DFT results

compound  symmetry  functional  remark  result
HgF2  Fm-3m  PBEsol  doubtful  one-third of the trace of the high-frequency dielectric tensor 3.929
TiSiO4  F-43m  PBEsol  -  one-third of the trace of the high-frequency dielectric tensor 2.597; isotropically averaged refractive index n(λ → ∞) 1.612; birefringence Δn (n$_e$ − n$_o$) 0.000